DFT results

When diamond (Fd-3m) with Si on 1.56% of the C sites (2.8×10²¹ cm⁻³) (periodic array of neutral dopants, at the undoped r2SCAN lattice, no spin-orbit coupling) is calculated with TASK on r2SCAN geometries (remark: not checked against measurements), the free carriers per dopant in the host bands is 0.00.
When F-43m InP containing 3.1×10²⁰ cm⁻³ of C_In defects (1.56% of In sites) (periodic array of neutral dopants, at the undoped r2SCAN+rVV10 lattice, site symmetry 3m, no spin-orbit coupling) is calculated with LAK on r2SCAN geometries (remark: not checked against measurements; another form is close in energy, and other methods may prefer it; one dopant per cell can't show mixed charge states), the free carriers per dopant in the host bands is 0.00.